Computed values

BiMg2ZrO6 in R3 / r²SCAN and HSE06 (remark: signs depend on the cell's orientation) / piezoelectric coefficient d11: 0.3 pC/N / piezoelectric coefficient d14: -3.4 pC/N / piezoelectric coefficient d15: -6.1 pC/N / piezoelectric coefficient d22: -1.5 pC/N / piezoelectric coefficient d31: 1.4 pC/N / piezoelectric coefficient d33: 2.5 pC/N
BeSnAsP in Cc / r²SCAN (remark: signs depend on the cell's orientation) / piezoelectric coefficient d31: -0.4 pC/N / piezoelectric coefficient d32: 0.4 pC/N / piezoelectric coefficient d33: 0.1 pC/N / piezoelectric coefficient d35: -0.2 pC/N
Cu2ZnTiS4 in I-42m / r²SCAN (remark: signs depend on the cell's orientation) / piezoelectric coefficient d14: 0.4 pC/N / piezoelectric coefficient d36: -4.4 pC/N
ZnBeTe2 in Cm / r²SCAN+rVV10 and r²SCAN (remark: signs depend on the cell's orientation) / piezoelectric coefficient d31: -0.5 pC/N / piezoelectric coefficient d32: 0.9 pC/N / piezoelectric coefficient d33: -0.5 pC/N / piezoelectric coefficient d35: 1.4 pC/N
RuSi4P4 in P1 / r²SCAN (remark: signs depend on the cell's orientation) / piezoelectric coefficient d11: 1.3 pC/N / piezoelectric coefficient d12: 0.1 pC/N / piezoelectric coefficient d13: -0.7 pC/N / piezoelectric coefficient d14: 0.0 pC/N / piezoelectric coefficient d15: 0.3 pC/N / piezoelectric coefficient d16: -0.3 pC/N
stannite Cu2ZnGeS4 in I-42m / r²SCAN (remark: signs depend on the cell's orientation) / piezoelectric coefficient d14: -1.9 pC/N / piezoelectric coefficient d36: -0.6 pC/N
AgCu3In4Te8 in P1 / r²SCAN+rVV10 and r²SCAN (remark: signs depend on the cell's orientation) / piezoelectric coefficient d21: 0.0 pC/N / piezoelectric coefficient d22: 0.0 pC/N / piezoelectric coefficient d23: 0.1 pC/N / piezoelectric coefficient d24: 0.0 pC/N / piezoelectric coefficient d25: -1.3 pC/N / piezoelectric coefficient d26: 1.2 pC/N
HfTiS6 in Pm / r²SCAN+rVV10 and r²SCAN (remark: signs depend on the cell's orientation) / piezoelectric coefficient d11: 0.1 pC/N / piezoelectric coefficient d12: 0.0 pC/N / piezoelectric coefficient d13: 0.1 pC/N / piezoelectric coefficient d15: -0.4 pC/N / piezoelectric coefficient d24: 2.2 pC/N / piezoelectric coefficient d26: 0.1 pC/N
ordered Mg0.25Cd0.75S in P-43m / r²SCAN+rVV10 and r²SCAN (remark: signs depend on the cell's orientation) / piezoelectric coefficient d14: 13.1 pC/N
FeSc2TiO6 in P1 / r²SCAN+U and HSE06 (remark: signs depend on the cell's orientation) / piezoelectric coefficient d21: 2.0 pC/N / piezoelectric coefficient d22: -2.5 pC/N / piezoelectric coefficient d23: 0.4 pC/N / piezoelectric coefficient d24: -0.7 pC/N / piezoelectric coefficient d25: 0.2 pC/N / piezoelectric coefficient d26: 0.1 pC/N
Ca2Al2O5 in Ima2 / r²SCAN (remark: signs depend on the cell's orientation) / piezoelectric coefficient d15: -4.3 pC/N / piezoelectric coefficient d24: -0.8 pC/N / piezoelectric coefficient d31: -3.9 pC/N / piezoelectric coefficient d32: 0.7 pC/N / piezoelectric coefficient d33: 2.4 pC/N
LiMgAlF6 in P321 / r²SCAN (remark: signs depend on the cell's orientation) / piezoelectric coefficient d11: 0.4 pC/N / piezoelectric coefficient d14: -2.3 pC/N